According to DFT (PBEsol), monoclinic Ta3WC4 (space group C2/c) has a density of states within about 0.4 eV of the Fermi level of 0.320 states/eV per atom.
At the r2SCAN+D3(BJ) level, rhombohedral CuAlTi2O6 (space group R3) (+2.4% biaxial strain parallel to (0001)) shows a lowest optical phonon at the zone centre (negative if imaginary) of 82.10 cm⁻¹.
According to PET-OMAD-S+D3(BJ) (machine-learned potential), rhombohedral InGaSeTe (space group R3m) (-1.5% biaxial strain parallel to (0001)) has an energy relative to the unstrained cell of 3.253 meV/atom and a mean in-plane stress, positive in tension of -1.326 GPa.
According to MS2, orthorhombic CuSeS (space group Pca21) (remark: doubtful: it includes the strain energy of another functional's geometry) has a formation energy of -0.04 eV/atom.
At the DFT (r2SCAN) level, tetragonal SrBaHfZrO6 (space group P4/mmm) shows a lattice constant a of 4.156 Å, a lattice constant c of 16.63 Å, a density of 6.831 g/cm³ and a mean distance to the nearest neighbour of 2.238 Å.
According to DFT (LDA), tetragonal MgPbO2 (space group P4mm) (remark: doubtful: it includes the strain energy of another functional's geometry) has a formation energy of -1.90 eV/atom.
At the DFT (PBEsol) level, monoclinic InGaNSb (space group Cm) shows a volume of 19.7 Å³/atom.
At the SevenNet-0 (machine-learned potential) level, monoclinic thallium(I) carbonate (space group C2/m) (remark: doubtful: it relaxed to a cell whose proportions differ from the given one's by over 8%) shows a volume of 18.7 Å³/atom.